CuCo4NiGa2 (R-3m) by PBEsol -> net magnetic moment μ 0.4 Bohr magnetons per atom
La₂CoAg (P4/mmm) by PBEsol -> mean atomic volume 23 Å^3/atom
CoPd₂Zn (P4mm), +1.5% biaxial strain in (001), no Poisson relaxation by HSE06 -> net magnetic moment μ 0.6 Bohr magnetons per atom
AgSnBi (P-43m) by r2SCAN -> cell length a 6.900 angstrom, crystal density 8.808 g/cm^3, nearest-neighbor distance averaged over all atoms 2.944 angstrom